First-principles data

Task: estimate the ωB97X-D3(BJ) result for the reactant complex (RC) of the protolysis Ta(CH$_3$O)$_2$I$_3$(g) + CH$_3$OH(g) → Ta(CH$_3$O)$_3$I$_2$(g) + HI(g) (spin multiplicity 1).
Answer: H-I bond distance (bond that forms during the reaction) 2.63 angstrom and MBO of the H–I bond that forms in the reaction 0.05